First-principles data

Compound, Symmetry, Functional, Result
MgSn3, Cmmm, SevenNet-0 (machine-learned potential), Voigt–Reuss–Hill shear modulus 2.83 GPa; modulus of elasticity (Hill average) 8.29 GPa; Poisson's ratio (Hill) 0.466; longitudinal acoustic velocity (polycrystalline average) 2.712 km s⁻¹; polycrystalline transverse sound velocity 0.685 km s⁻¹; θD^el 78.37 K
CaCd2ZnO4, P3m1, MACE-MPA-0 (machine-learned potential), Voigt–Reuss–Hill shear modulus 20.28 GPa; modulus of elasticity (Hill average) 56.55 GPa; c11 122.4 GPa; c12 80.25 GPa; c13 74.80 GPa; c33 104.4 GPa
In2GaScAs4, P3m1, MACE-MPA-0+D3(BJ) (machine-learned potential), Voigt–Reuss–Hill shear modulus 15.01 GPa; modulus of elasticity (Hill average) 41.40 GPa; c11 79.36 GPa; c12 46.95 GPa; c13 37.87 GPa; c33 113.5 GPa
cristobalite-type BPO4, -, DFT (PBEsol), Voigt–Reuss–Hill shear modulus 59.34 GPa; modulus of elasticity (Hill average) 131.7 GPa; c11 144.6 GPa; c12 -38.73 GPa; c13 42.96 GPa